Simulation summary

Within DFT-r2SCAN, RhPd2Sb4 (space group C2/m) is found to have a principal component of the electric field gradient at the rhodium site of -2.21 ×10²¹ V/m², a (V_xx − V_yy)/V_zz at the Rh site of 0.80, a principal component of the electric field gradient at the palladium site of -2.59 ×10²¹ V/m², a (V_xx − V_yy)/V_zz at the Pd site of 0.78, an unsigned quadrupole coupling constant (QCC) of Pd of 41.3 MHz and a highest Pd NQR frequency of 11.3 MHz.
Within DFT-r2SCAN, PdAg2Zn9 (space group P-1) is found to have a density of states at the Fermi energy of 0.22 per eV per atom.
Within r2SCAN+rVV10, K2YbCdAs2 (space group P-4m2) is found to have a bulk modulus K of 30 GPa.
Within r2SCAN+rVV10, Tl2HfCl2F4 (space group C2/m) is found to have a chlorine 3p occupation number per atom of 5.4, a Cl 3p-band center vs. VBM (occupied states) of -1.82 eV, a fluorine 2p occupation number per atom of 5.6 and a F 2p-band center vs. VBM (occupied states) of -3.30 eV.
Within DFT-r2SCAN, SrCu4Al8 (space group I4/mmm) is found to have a N_4d(E_F) of Sr in states/(eV·Sr atom) of 0.30, a N_3d(E_F) of Cu in states/(eV·Cu atom) of 0.062 and a N_3p(E_F) of Al in states/(eV·Al atom) of 0.17.
Within DFT-r2SCAN, HfPt2Cu (space group P4/mmm) is found to have a N_5d(E_F) of Hf in states/(eV·Hf atom) of 0.29, a N_5d(E_F) of Pt in states/(eV·Pt atom) of 0.11 and a N_3d(E_F) of Cu in states/(eV·Cu atom) of 0.034.
Within DFT-r2SCAN, Fe3Ni3Pt2 (space group Pmmm) is found to have a net magnetic moment μ of 1.57 μB per atom.
Within DFT-r2SCAN, Pt2Zn3 (space group Fdd2) is found to have an average volume of platinum atoms by Bader partitioning of 19.1 Å^3 and an average volume of zinc atoms by Bader partitioning of 11.1 Å^3.